Simulation summary

1. theta-aluminum oxide, diffusion of interstitial He, path: the lowest for long-range travel along one line, charge 0: DFT-PBEsol (remark: not checked against measurements) lowest eigenvalue of the saddle-point elastic dipole tensor relative to the orientation-averaged ground state (positive for lattice expansion) -1.2 eV, ΔP2 (ΔP1 ≤ ΔP2 ≤ ΔP3), principal values of the saddle-point elastic dipole minus the orientation-averaged ground-state dipole, positive = expansive 0.2 eV, max. principal value of the migration dipole tensor, transition state minus orientational average of the ground state (> 0 for expansion) 9.0 eV
2. rhombohedral LAO [R3̄c, rhombohedral], diffusion of interstitial Si, path: the lowest for long-range travel, charge +4: DFT-PBEsol (remark: rough, as the host's stress is far from linear; depends on the cell's size; a rival form or path lies close; not checked against measurements) lowest eigenvalue of the saddle-point elastic dipole tensor relative to the orientation-averaged ground state (positive for lattice expansion) -8.6 eV, ΔP2 (ΔP1 ≤ ΔP2 ≤ ΔP3), principal values of the saddle-point elastic dipole minus the orientation-averaged ground-state dipole, positive = expansive 4.9 eV, max. principal value of the migration dipole tensor, transition state minus orientational average of the ground state (> 0 for expansion) 25.6 eV
3. anatase TiO2 [I41/amd], Au migration by the interstitial mechanism, path: the lowest for long-range travel, charge +3: DFT-HSE06 (remark: not checked against measurements) lowest eigenvalue of the saddle-point elastic dipole tensor relative to the orientation-averaged ground state (positive for lattice expansion) -5.3 eV, ΔP2 (ΔP1 ≤ ΔP2 ≤ ΔP3), principal values of the saddle-point elastic dipole minus the orientation-averaged ground-state dipole, positive = expansive 4.2 eV, max. principal value of the migration dipole tensor, transition state minus orientational average of the ground state (> 0 for expansion) 10.9 eV
4. zinc blende gallium phosphide, diffusion of interstitial Be, path: the lowest for long-range travel, charge +2: DFT-HSE06 (remark: not checked against measurements) lowest eigenvalue of the saddle-point elastic dipole tensor relative to the orientation-averaged ground state (positive for lattice expansion) -2.4 eV, ΔP2 (ΔP1 ≤ ΔP2 ≤ ΔP3), principal values of the saddle-point elastic dipole minus the orientation-averaged ground-state dipole, positive = expansive -2.3 eV, max. principal value of the migration dipole tensor, transition state minus orientational average of the ground state (> 0 for expansion) 3.0 eV